MACE-MPA-0 (machine-learned potential) predicts that La2Ru3RhSi2P2 in C2 has a S-wave velocity of the polycrystalline material of 3.098 km s⁻¹ and a Debye temperature (elastic) of 396.3 K.
r2SCAN gives Al4SnSiSe2 in I-4 a S-wave velocity of the polycrystalline material of 3.051 km s⁻¹ and a Debye temperature (elastic) of 345.4 K.
MACE-MPA-0 (machine-learned potential) gives Zr3Ti3CoSeS in No. 174 a S-wave velocity of the polycrystalline material of 3.014 km s⁻¹ and a Debye temperature (elastic) of 392.3 K.
SevenNet-l3i5 (machine-learned potential) gives AuCu4Mg2Zn2 in No. 44 a S-wave velocity of the polycrystalline material of 1.696 km s⁻¹ and a Debye temperature (elastic) of 233.9 K.
PET-MAD-S 1.6 (machine-learned potential) gives ordered Hf1.5Ti2.5Ru in No. 1 a S-wave velocity of the polycrystalline material of 2.576 km s⁻¹ and a Debye temperature (elastic) of 329.1 K.
PET-OMat-S (machine-learned potential) predicts that Sc9Bi3CN2 in No. 164 has a S-wave velocity of the polycrystalline material of 2.717 km s⁻¹ and a Debye temperature (elastic) of 340.3 K.
PET-OMat-S (machine-learned potential) gives Ru2Ni7PtPd2 in No. 107 a S-wave velocity of the polycrystalline material of 2.843 km s⁻¹ and a Debye temperature (elastic) of 407.6 K.
PET-OMat-S+D3(BJ) (machine-learned potential) predicts that Ba3Zn2NiO6 in No. 5 has a S-wave velocity of the polycrystalline material of 2.342 km s⁻¹ and a Debye temperature (elastic) of 304.1 K.